Computed values

compound  symmetry  system  theory  remark  result
WSeTe  P-6m2, no. 187  biaxially strained by -0.5% in the (0001) plane  rev-vdW-DF2  -  theoretical largest gap near EF 0.714 eV; theoretical HOMO-LUMO gap 0.714 eV
InGa2AlSb3As  Cm, no. 8  -  DFT (LDA)  -  DOS within ~0.4 eV of EF 0.046 states/eV per atom; formation energy referenced to the Cm phases of InGa2AlSb4 and InGa2AlAs4 24.70 meV/atom
NiAl  R-3m, no. 166  (11-20) facet, 4.1 Å thick  DFT (r2SCAN)  -  surface energy per unit area 1.99 J/m2
NiIBr  -  freestanding sheet  hybrid DFT (HSE06)  -  magnetization M 0.67 μ_B/atom
CoNi2Si6  I4/mmm, no. 139  (100) facet, 5.7 Å thick  DFT-PBE  -  DOS within ~0.2 eV of EF 0.488 states/eV per atom
Sc2AlN3  P-3m1, no. 164  Si_N (next to 3 Al and 3 Sc), doped with 8.33% silicon  PBE0  doubtful: the step to a band edge, which was taken from another method's bands, may not hold here  theoretical HOMO-LUMO gap 0.000 eV
V12CdHgGe2  Fm-3, no. 202  -  DFT-PBE  doubtful  DOS within ~0.4 eV of EF 1.379 states/eV per atom
CuMg2GaS4  I-42m, no. 121  -  DFT-PBE  -  formation enthalpy -0.99 eV atom⁻¹
ZrHf3O8  P2/m  neutral O vacancy (site 2 of 4), 24-atom cell  mBJ  -  theoretical largest gap near EF 2.639 eV; theoretical HOMO-LUMO gap 1.997 eV
Tl2AlInSe4  I-42m, no. 121  -  DFT (r2SCAN)  -  formation enthalpy -0.78 eV atom⁻¹
Hf2GaSb3  P-4m2  neutral Sb vacancy (9-fold site), 24-atom cell  DFT-PBE  -  DOS within ~0.4 eV of EF 0.442 states/eV per atom
Al4P2AsSb  Pmm2  -  GFN1-xTB (tight binding)  -  transverse elastic wave velocity in the polycrystal 2.869 km/s; Debye temperature from elastic constants 340.4 K
PbCdSSe  R3m, no. 160  Sb_Pb, 1-in-7 replacement  PET-MAD-S 1.6 (machine-learned potential)  -  substitution energy E_sub 1.38 eV
CoNiAl2  P4/mmm  (110) surface, 4.1 Å film  SevenNet-0 (machine-learned potential)  -  surface energy per unit area 1.78 J/m2
WMo  C2/m, no. 12  Mn_W (next to 4 Mo and 4 W), 1-in-12 replacement  DFT (r2SCAN)  -  DOS within ~0.4 eV of EF 0.529 states/eV per atom; spin polarisation near the Fermi level 8.15 %; total spin moment per cell 2.98 μB; maximum site-projected spin moment 3.280 μB
NbReSi  P-62m, no. 189  -  DFT-PBEsol  -  DOS within ~0.2 eV of EF 0.688 states/eV per atom
1T-CrTe2  -  -  SevenNet-l3i5 (machine-learned potential)  doubtful: it includes the strain energy of another functional's geometry  formation enthalpy -0.22 eV atom⁻¹
InAl2PAs2  Cm  -  HSE06@PBE  -  theoretical largest gap near EF 2.139 eV; theoretical HOMO-LUMO gap 2.139 eV
3R-GaSe  -  freestanding sheet, 4 ML  PET-OMAD-S+D3(BJ) (machine-learned potential)  -  energy of cleavage 0.48 J/m2
ScFeCl6  -  freestanding sheet  DFT (r2SCAN)  -  ionisation energy 8.05 eV
Na3Li3Bi2  P-6m2, no. 187  -  PET-OMAD-S+D3(BJ) (machine-learned potential)  -  volume per atom 24.2 A^3/atom
InGa2PAs2  I-4m2  (100) surface, 4.0 Å film  HSE06@PBE  -  theoretical Eg^dir 1.873 eV
SiGeC2  P-4m2  neutral C vacancy (next to 4 Si), 32-atom cell, from the pure elements  PBEsol+D3(BJ)  doubtful: it includes the strain energy of another functional's geometry  energy of formation 4.22 eV
CdAl2O4  I41/amd  Cu substituting for Cd, 1 in 4  RPBE  -  total spin moment per cell 1 μB; maximum site-projected spin moment 0.594 μB